Within HSE06 on r2SCAN geometries, an In atom (bonded to 5 O; 3.32 Å from the defect) at interstitial H (charge -1; as H on metal; nearest metals In at 1.8 Å, In at 1.8 Å, In at 3.2 Å, In at 3.3 Å and In at 3.5 Å) in a-InGaZnO (In:Ga:Zn = 10:1:1) (remark: such values missed their lab check, which had only other elements; a learned potential made the glass; usually not the lowest form at this charge; includes a lasting rearrangement of the glass; the sign means little, as η is near 1) is found to have a ¹¹⁵In quadrupolar coupling constant C_Q of -169 MHz.